Calculated properties

At the r2SCAN level, an O vacancy holding two H (charge +2) in a-InGaZnO4 at a low density of 5.53 g/cm³ (remark: not checked against measurements; a learned potential made the glass; with the core hole its sign may differ; some sites include a lasting rearrangement of the glass) shows a scatter (1σ) of the initial-state O 1s binding-energy shift (among 8 sites, each averaged over the O other than a hydroxyl's within 4 Å of the defect, relative to the same atoms without it) of 0.06 eV.